PET-MAD-S 1.6 (machine-learned potential) gives WSnS2Te2 (space group Imm2) a heat of formation of -0.4 eV per atom.
DFT (LDA) predicts that Cu3In2AlO6 (space group C2/m) (remark: doubtful: it includes the strain energy of another functional's geometry) has a heat of formation of -1.6 eV per atom.
DFT-PBEsol gives LuVSe4 (space group I4_1/amd) a heat of formation of -0.9 eV per atom.
DFT (LDA) predicts that a sheet of Li3AuH4O4 (space group Cm) (1 layer) (remark: doubtful: it includes the strain energy of another functional's geometry) has a heat of formation of -1.3 eV per atom.